RPBE run on monoclinic ordered Ga₀.₇₅Al₀.₂₅N (Pm) finished: direction-averaged hole mass mh (harmonic mean) = 0.582 m_e
DFT-PBEsol run on rhombohedral K₄HgCS (R3m), (0001) biaxial strain, ε = -2% finished: strain energy Es = 4.569 meV atom⁻¹, direction-averaged in-plane stress σip (positive for tension) = -0.939 GPa